Ta2Sr6O11 (space group P1, #1); r2SCAN (remark: signs depend on the cell's orientation); piezoelectric strain coefficient d31 -0.3 pC/N; piezoelectric strain coefficient d32 0.5 pC/N; piezoelectric strain coefficient d33 -0.2 pC/N; piezoelectric strain coefficient d34 0.1 pC/N; piezoelectric strain coefficient d35 0.9 pC/N; piezoelectric strain coefficient d36 -0.6 pC/N
GaOF (space group P41212, #92), at 300 K; r2SCAN; κL ∥ a (within one 100 nm grain) 4.0 W m-1 K-1; κL along b in a single 100 nm grain 4.0 W m-1 K-1; c-axis κph within one 100 nm crystallite 12 W m-1 K-1
Ni3La7 (space group P63mc, #186); r2SCAN; electron-phonon resistivity at 300 K 380.0 μΩ cm
FeMgF6 (space group P-1, #2); r2SCAN+U; first moment of the normalized magnesium partial phonon density of states 314 cm-1; first moment of the normalized iron partial phonon density of states 345 cm-1; first moment of the normalized fluorine partial phonon density of states 296 cm-1
RhAlBiO6 (space group P-31c, #163), at 600 K; r2SCAN; ω at 50% κph accumulation 69 cm-1; ω at 90% κph accumulation 189 cm-1
Pu2C3N6 (space group C2/m, #12); r2SCAN; average on-site force constant of Pu 176 N/m; average on-site force constant of C 853 N/m; average on-site force constant of N 479 N/m
BiVO4 (space group Pbcn), holes; HSE06 + spin-orbit coupling; thermoelectric power (TEP) at 300 K with doping of 1e+18 per cubic centimetre 643 μV K⁻¹; thermoelectric power (TEP) at 300 K with doping of 1e+19 per cubic centimetre 445 μV K⁻¹; thermoelectric power (TEP) at 300 K with doping of 1e+20 per cubic centimetre 254 μV K⁻¹; thermoelectric power (TEP) at 300 K with doping of 1e+21 per cubic centimetre 98 μV K⁻¹
ZnCdTeSe (space group R3m, #160); r2SCAN and r2SCAN+rVV10; ion-clamped dielectric constant 7.12; ionic dielectric constant 2.99; n 2.67; double refraction 0.004; sub-bandgap reflectance 0.207; electronic polarizability αe 18.1 Å³ per formula unit
CuLi6B4O10 (space group P-1, #2), at 600 K; r2SCAN; κL ∥ a (within one 100 nm grain) 1.8 W m-1 K-1; κL along b in a single 100 nm grain 2.0 W m-1 K-1; c-axis κph within one 100 nm crystallite 2.2 W m-1 K-1
TaMnO4 (space group P-1, #2); r2SCAN+U and HSE06; ion-clamped dielectric constant 5.10; ionic dielectric constant 15.8; n 2.26; double refraction 0.321; sub-bandgap reflectance 0.149; electronic polarizability αe 9.14 Å³ per formula unit
kermesite (Sb2OS2); HSE06; ion-clamped dielectric constant 7.44; n 2.73; double refraction 0.434; sub-bandgap reflectance 0.215; electronic polarizability αe 18.1 Å³ per formula unit [lab value: refractive index = 2.75 (kermesite, at 589 nm, anisotropic crystal)]
Cu2Y (space group Imma, #74); r2SCAN; dω_max/dP 3.1 cm-1/GPa; Grüneisen parameter γi of the highest-wavenumber mode 1.26; lowest mode Grüneisen parameter γi, excluding modes below 50 cm-1 0.2; modulus of volume elasticity 84 GPa
K2Se3 (space group Cmc21, #36), n-type carriers; r2SCAN + spin-orbit coupling (remark: The undoped crystal's own electrons and holes change the coefficient by 10 μV/K or more up to 10¹⁸ per cm³ at 900 K, and the second set's often at heavier doping and lower temperature too. Those values hang on the gap, and on giving electrons and holes the same relaxation time. r2SCAN usually makes a gap too narrow. HSE06 gives these bands a gap of 1.49 eV); thermoelectric power (TEP) at 600 K with doping of 1e+18 per cubic centimetre -579 μV K⁻¹; thermoelectric power (TEP) at 600 K with doping of 1e+19 per cubic centimetre -381 μV K⁻¹; thermoelectric power (TEP) at 600 K with doping of 1e+20 per cubic centimetre -192 μV K⁻¹; thermoelectric power (TEP) at 600 K with doping of 1e+21 per cubic centimetre -42 μV K⁻¹
WGe2 (space group I4/mmm, #139), at 300 K; r2SCAN (remark: metallic, and in good metals electrons carry most of the heat; the lattice part leaves out scattering by electrons, so may be too high); electronic heat conductivity λe at 300 K by the Wiedemann–Franz–Lorenz law 27 W m-1 K-1; a-axis lattice thermal conductivity 16 W m-1 K-1; lattice thermal conductivity κl in the b direction 16 W m-1 K-1; c-axis lattice thermal conductivity 18 W m-1 K-1
CrSe2O6 (space group P21/c, #14); HSE06; ion-clamped dielectric constant 4.31; n 2.08; double refraction 0.195; sub-bandgap reflectance 0.122; electronic polarizability αe 16.2 Å³ per formula unit
La2MgO4 (space group I4/mmm); r2SCAN (remark: has imaginary modes); largest imaginary phonon frequency -110 cm-1; phonon cutoff frequency 743 cm-1; ωLO,max at Γ 743 cm-1
Al10Si2O19 (space group Pm, #6), n-type carriers; r2SCAN + spin-orbit coupling; thermoelectric power (TEP) at 300 K with doping of 1e+18 per cubic centimetre -436 μV K⁻¹; thermoelectric power (TEP) at 300 K with doping of 1e+19 per cubic centimetre -243 μV K⁻¹; thermoelectric power (TEP) at 300 K with doping of 1e+20 per cubic centimetre -83 μV K⁻¹
8H-SiC, n-type carriers; r2SCAN + spin-orbit coupling; thermoelectric power (TEP) at 300 K with doping of 1e+18 per cubic centimetre -478 μV K⁻¹; thermoelectric power (TEP) at 300 K with doping of 1e+19 per cubic centimetre -283 μV K⁻¹; thermoelectric power (TEP) at 300 K with doping of 1e+20 per cubic centimetre -117 μV K⁻¹; thermoelectric power (TEP) at 300 K with doping of 1e+21 per cubic centimetre -31 μV K⁻¹
FeGaF5 (space group Immm); r2SCAN+U (remark: has imaginary modes; without LO-TO splitting); ω_max(Γ) 659 cm-1
struvite-type KMgAsO4·6H2O, hole transport; r2SCAN + spin-orbit coupling (remark: The holes are so heavy that they may hop rather than move in bands, which the calculation assumes); thermoelectric power (TEP) at 900 K with doping of 1e+18 per cubic centimetre 890 μV K⁻¹; thermoelectric power (TEP) at 900 K with doping of 1e+19 per cubic centimetre 692 μV K⁻¹; thermoelectric power (TEP) at 900 K with doping of 1e+20 per cubic centimetre 493 μV K⁻¹; thermoelectric power (TEP) at 900 K with doping of 1e+21 per cubic centimetre 293 μV K⁻¹
Sr2Sb2O2Se3 (space group C2/m, #12), hole transport; r2SCAN + spin-orbit coupling (remark: The undoped crystal's own electrons and holes change the coefficient by 10 μV/K or more up to 10¹⁸ per cm³ at 900 K, and the second set's often at heavier doping and lower temperature too. Those values hang on the gap, and on giving electrons and holes the same relaxation time. r2SCAN usually makes a gap too narrow. HSE06 gives these bands a gap of 1.12 eV); thermoelectric power (TEP) at 300 K with doping of 1e+18 per cubic centimetre 407 μV K⁻¹; thermoelectric power (TEP) at 300 K with doping of 1e+19 per cubic centimetre 216 μV K⁻¹; thermoelectric power (TEP) at 300 K with doping of 1e+20 per cubic centimetre 82 μV K⁻¹; thermoelectric power (TEP) at 300 K with doping of 1e+21 per cubic centimetre 32 μV K⁻¹
BeGeP2 (space group I-42d); r2SCAN (remark: signs depend on the cell's orientation); linear EO (Pockels) coefficient r63 -1.09 pm/V; linear EO (Pockels) coefficient r41 -1.00 pm/V
CoSr2N2 (space group I4/mmm, #139), at 300 K; r2SCAN; phonon frequency below which 50% of the heat is carried for a grain size of 100 nm 97 cm-1; phonon frequency below which 90% of the heat is carried for a grain size of 100 nm 176 cm-1
PtMg2 (space group I4/mcm, #140); r2SCAN; Mg c-axis RMS displacement at 298 K 0.100 Å; rms thermal displacement of Mg atoms normal to the c axis at 298 K 0.104 Å; Pt c-axis RMS displacement at 298 K 0.076 Å; rms thermal displacement of Pt atoms normal to the c axis at 298 K 0.085 Å